First-principles data

We ran DFT (r2SCAN) on Ag3GaAl2 in Pmmn, no. 59 and found that its n(Al 3p) per atom summed over filled states is 2.3 and its centre of gravity of the occupied Al 3p states with respect to the Fermi energy is -4.24 eV.